DFT results

1. ZnBeTe2 [P-4m2]: r²SCAN+rVV10 with independent particles and HSE06's gap variation of the optical absorption onset with polarisation 0.22 eV, high-frequency dielectric constant ε_∞ in the independent-particle approximation 7.19, maximum theoretical power conversion efficiency (PCE) of a solar absorber layer 500 nm thick 3.8 %, optical absorption coefficient α at 589 nm 0.00 per μm
2. CrVMoO7 [P-1]: r²SCAN+U, with HSE06's ε∞ static relative permittivity 8.0
3. La3ZrO [Pm-3m], (110) facet: DFT-PBEsol (remark: perhaps lowered by a distortion) surface formation energy 1.12 J/m²
4. Zn2TeS [Cm]: strained cells' levels (r²SCAN, without spin-orbit coupling) deformation potential E_def of the valence band 3.1 eV
5. BaCrTeO6 [C2]: r²SCAN+U rigidity modulus 38 GPa, E-modulus 101 GPa
6. Cu3VTe2Se2 [Cmm2]: r²SCAN+rVV10 volumetric mass density 5.89 g/cc, energy above the lowest-energy combination of other phases 2 meV atom⁻¹, cohesive energy of the solid 3.88 eV atom⁻¹
7. TlZnGaO4 [R3m]: DFT (r2SCAN) total magnetic moment per atom 0.00 μB per atom
8. CaYO(BO3) [Pnma]: G0W0 with spin-orbit coupling calculated VBM–CBM gap 7.02 eV